DFT results

(110) surface of molybdenum with a 2×1 superstructure of oxygen in threefold hollows at half-monolayer coverage, surface Mo atom (bonded to O and 10 Mo, and to O and C of the adsorbate; 1.1 Å below the adsorbate-free surface's top heavy atom) beside intact adsorbed Mo(CO)6, coverage 0.89 × 10¹⁴ cm⁻² by r²SCAN ΔSCF on r²SCAN+rVV10 geometries (remark: its lab check passed, but had no case like this; at best metastable, as a reacted form is lower) => Fermi-referenced Mo 3d5/2 XPS binding energy calibrated to a single measured peak 228.29 eV, Mo 3d5/2 binding energy shift relative to the substrate peak 0.39 eV, Mo 3d5/2 CLS in the initial-state approximation, relative to the substrate peak 0.52 eV, ΔBE_final(Mo 3d5/2) vs. substrate peak -0.13 eV